Calculated properties

formula  space group  system  method  remark  bulk modulus B [GPa]  measured
Au$_2$ZnIn$_3$  No. 224  at the lattice parameters of Au$_2$Al$_3$Zn  optPBE-vdW  -  189  -
Ba$_2$Lu$_2$O$_5$  No. 123  pressurized to 20 GPa  HSE06  -  175  -
Co3Ge2S2  R-3m  -  PET-OMat-S (machine-learned potential)  -  108  -
Cd$_5$OSe$_4$  No. 119  -  PBEsol  -  58  -
Cu$_2$ZnSiS$_3$Te  No. 38  Cm atomic arrangement with 42% mixed pairs  PET-OMat-S (machine-learned potential)  -  68  -
ordered YSc$_{0.5}$In$_{0.5}$N$_2$  No. 65  -  r²SCAN  -  178  -
Ni12AlSb3  P4/mmm  -  SevenNet-0 (machine-learned potential)  -  174  -
Sc4Pt3In  R-3m  -  PBEsol  -  127  -
BiOF  No. 166  at the lattice parameters of HoOF  SevenNet-0 (machine-learned potential)  -  245  -
MnFeCo2Si2  Pmc21  -  MACE-MPA-0 (machine-learned potential)  -  141  -
Fe$_3$Co$_4$  No. 139  -  MACE-MPA-0 (machine-learned potential)  -  206  -
ZnHg$_5$S$_2$Te$_4$  No. 156  at the lattice parameters of CdHg$_5$S$_2$Te$_4$  PET-OMat-S (machine-learned potential)  -  32  -
BaSiBr6  Fm-3m  -  PBEsol  -  20  -
MoCr$_4$In  No. 216  at the lattice parameters of MoCr$_4$Al  PBEsol  -  293  -
Ag$_2$TeI$_6$  No. 148  -  PET-MAD-S 1.6+D3(BJ) (machine-learned potential)  -  18  -
Nb4MoGe3  I4/mcm  -  PBEsol  -  205  -
Rb$_2$YBiS$_4$  No. 10  -  PBEsol  -  44  -
InAl3STe5  Cm  -  r2SCAN+rVV10  -  23  -
ordered Cd$_{0.25}$Hg$_{0.5}$Zn$_{0.25}$Te  No. 160  -  PET-MAD-S 1.6 (machine-learned potential)  -  41  -
CdGaSbTe  No. 160  -  PET-OMAD-S (machine-learned potential)  -  41  -
Ba$_6$TiO$_8$  No. 225  -  rigid-ion Morse (force field)  -  60  -
Ba$_2$NiAl  No. 160  -  MACE-MPA-0 (machine-learned potential)  -  13  -
ordered In$_{0.25}$Ga$_{0.5}$Al$_{0.25}$P  No. 111  -  r²SCAN  -  84  -
NbIr$_2$  No. 191  -  BLYP  -  260  -
PbTiO$_3$  No. 11  -  PBEsol  -  49  PbTiO3 (P4mm): bulk modulus 81.56 GPa
ordered LaCd$_{0.5}$Zn$_{0.5}$AsO  No. 115  -  PBEsol  -  73  -
RbNaMoF6  P312  -  PBEsol  -  21  -
CsUF$_6$  No. 148  -  LDA+U  doubtful  22  -
Pt$_2$Pb$_5$  No. 166  -  MACE-MPA-0 (machine-learned potential)  -  50  -
Ga2BPAs2  Imm2  -  PET-OMAD-S (machine-learned potential)  -  86  -
CoAgRu$_6$  No. 10  -  SevenNet-l3i5 (machine-learned potential)  -  235  -
Sc$_3$Ti$_3$P$_2$As$_3$Sb  No. 8  -  PET-MAD-S 1.6 (machine-learned potential)  -  95  -